First-principles data

According to DFT-PBEsol, the (100) surface of Co3Ni2O8 [C2/m] (13.3 Å film) (remark: doubtful) has a specific surface energy of 0.66 J/m².

According to PBEsol+SOC, the (111) surface of Ti6Al2C [Fm-3m] (4.7 Å film) has a workfunction of 4.26 eV.

At the DFT-r2SCAN level, the (010) facet of monoclinic PtPdSi2 [P21/m] (t_film = 3.6 Å) shows an average distance from each atom to its closest neighbor of 2.405 Å, a film thickness t from the outermost nuclear positions of 2.551 Å and a minimum atomic pair distance r_min of 2.395 Å.

At the r2SCANh level, Hf substituting for Zn in ilmenite-type ZnTiO3 [R-3] (25% Hf) shows a computed maximum bandgap in the neighbourhood of the Fermi energy of 3.358 eV, a computed HOMO-LUMO gap of 0.843 eV, a total spin magnetic moment of the cell of 2 μ_B and a highest spin moment of any atom of 0.765 μ_B. As measured, undoped ZnTiO3 (R-3) has a band gap of 3.1 eV.

At the r2SCAN+SOC level, a neutral Ag vacancy (site 4 of 4) in Ag7Cu [P-1] (24-atom cell, Cu-rich) (remark: doubtful: it includes the strain energy of another functional's geometry) shows a formation enthalpy of 0.91 eV.

According to HSEsol, the (010) surface of Ge3SSeTe [Cm] (5.9 Å film) has a CBM depth below vacuum of 4.18 eV.

According to DFT-PBEsol, tetragonal IrIn2O6 [P42/mnm] has a DOS within ~0.4 eV of E_F of 0.504 states/eV per atom, a spin polarization P close to the Fermi level of 3.25 % and a highest spin moment of any atom of 0.094 μ_B.

According to DFT-r2SCAN, the Hf(Au) defect in purple plague (AuAl2) [Fm-3m] (1 in every 16 substituted) (remark: doubtful) has a DOS within ~0.4 eV of E_F of 0.298 states/eV per atom.

At the HSE12s level, the Cu(Ni) defect in rhombohedral NiSnO3 [R3c] (1 in every 8 substituted) shows a computed HOMO-LUMO gap of 3.118 eV, a total spin magnetic moment of the cell of 1 μ_B and a highest spin moment of any atom of 1.764 μ_B.

According to PET-OMAD-S+D3(BJ) (machine-learned potential), rhombohedral ordered AlP0.2Sb0.8 [R3m] has a Hill shear modulus of 28.60 GPa, a Hill-averaged Young's modulus of 73.87 GPa, a stiffness matrix element C11 of 101.3 GPa, a stiffness matrix element C12 of 38.90 GPa, a stiffness matrix element C13 of 34.48 GPa and a stiffness matrix element C33 of 113.8 GPa.

At the SOGGA11 level, the Zn(Au) defect in orthorhombic HfAuIn [Cmcm] (1 in every 10 substituted) shows a DOS within ~0.4 eV of E_F of 0.367 states/eV per atom.

At the r2SCAN+SOC level, the V(Zn)^{×} defect in monoclinic Rh2ZnB [P21/m] (supercell size: 32 atoms) shows a DOS within ~0.4 eV of E_F of 0.410 states/eV per atom.

According to DFT-HSE06, a neutral Se-on-S antisite (site 5 of 5) in MgZn5S5Se [P3m1] (48-atom cell) has an average outward breathing displacement of the defect's nearest neighbours of 0.077 Å and a maximum host-atom displacement of 0.088 Å.

At the DFT-PBEsol level, HfWNiSi3 [Pm] shows a cell volume per atom of 14.5 Å^3/atom.

At the SCAN+rVV10 level, monoclinic HfNb2Sn [P21/m] (remark: doubtful: it includes the strain energy of another functional's geometry) shows a formation energy from the elements of -0.25 eV atom⁻¹.

According to DFT-PBEsol, the (11-20) facet of rhombohedral SrGeF6 [R-3m] (t_film = 3.6 Å) has a VBM depth below vacuum of 9.09 eV.

At the evGW0@r2SCAN level, orthorhombic InGa2Sc3N6 [Amm2] shows a computed VBM–CBM gap of 1.19 eV.

According to DFT-r2SCAN, I substituting for S in K2Na2SSe [P4mm] (1 in 4) has a lattice parameter a of 4.769 Å, a cell parameter along the c axis of 7.804 Å, a mean dopant–neighbour distance over the 4 closest atoms of 3.227 Å and a volume change per atom of 8.376 %.

According to vdW-DF2, the (010) surface of FeCoSi [Pnma] (3.7 Å film) has a net spin moment of 1.05 μ_B/atom.

At the SG4 level, hexagonal MgLaSn [P63/mmc] shows a DOS within ~0.4 eV of E_F of 0.358 states/eV per atom.

According to DFT-r2SCAN, the Se(Te)^{×} defect in rhombohedral ordered Cd0.75Zn0.25Se0.75Te0.25 [R3m] (32-atom supercell, elemental reference states) has a formation enthalpy of -0.50 eV.

At the DFT-r2SCAN level, tetragonal CrCo8 [I4/mmm] (remark: doubtful: the cells may be in different spin or electronic states, so their differences needn't come from the stated change) shows a DOS within ~0.4 eV of E_F of 0.932 states/eV per atom, a spin polarization P close to the Fermi level of -16.98 % and a highest spin moment of any atom of 2.479 μ_B.

At the PBEsol+D3 level, cubic BaIn2O4 [Fd-3m] (remark: doubtful) shows a hole effective mass (harmonic mean over directions) of 3.443 mₑ.

According to PBEsol+DMFT, a neutral Mn vacancy in Cu2MnSiS4 [I-42m] (32-atom cell) has a maximum long-time d-shell magnetic moment in the paramagnetic phase of 4.758 μ_B and a largest instantaneous d-electron local moment of 4.784 μ_B.